Simulation summary

TASK predicts that delafossite PdCoO₂ has a density of states within about 0.4 eV of the Fermi level of 0.192 states/eV per atom.
PBEsol predicts that MnPt₇ (#139) has a density of states within about 0.4 eV of the Fermi level of 1.073 states/eV per atom and a largest spin moment on one atom of 3.930 μB.
r2SCAN gives Zr2CoPt (Pmc21) a density of states within about 0.4 eV of the Fermi level of 0.745 states/eV per atom, a shear modulus (Hill average) of 42.19 GPa, a Young's modulus (Hill average) of 116.5 GPa, a Poisson's ratio (Hill average) of 0.380, a longitudinal speed of sound in a polycrystal of 4.618 km/s and a transverse speed of sound in a polycrystal of 2.031 km/s.
BEEF-vdW gives Sb substituting for Sn (site 3 of 3) in ScMn6Sn6 (P6/mmm) (1 in 18) (remark: doubtful: the average over energy may be far from the value at the Fermi level itself, and can even change the other way) a density of states within about 0.4 eV of the Fermi level of 0.531 states/eV per atom and a spin polarisation near the Fermi level of -12.53 %.
PBEsol predicts that Sc₄FeCoSi₂Ge₂ (#8) has a density of states within about 0.4 eV of the Fermi level of 0.659 states/eV per atom, a shear modulus (Hill average) of 78.36 GPa, a Young's modulus (Hill average) of 194.1 GPa, a highest zone-centre vibration of the computed cell of 438.3 cm⁻¹, an energy of mixing from Sc2FeSiGe and Sc2CoSiGe in the C2/m structure of 0.134 meV/atom and a Poisson's ratio (Hill average) of 0.239.
PBEsol predicts that Ca₆Ag₅PdAl₉ (#1) (far pair) has a density of states within about 0.4 eV of the Fermi level of 0.475 states/eV per atom and an interaction energy of the pair (negative for attraction) of -0.029 eV.
LDA predicts that a neutral Ru-on-W antisite (site 3 of 3) in Ta6W5Ru (Immm) (24-atom cell) has a density of states within about 0.4 eV of the Fermi level of 0.502 states/eV per atom.
PBEsol gives a neutral missing Ga atom in Ba₂RhPdGa (#129) (30-atom cell) a density of states within about 0.4 eV of the Fermi level of 0.483 states/eV per atom.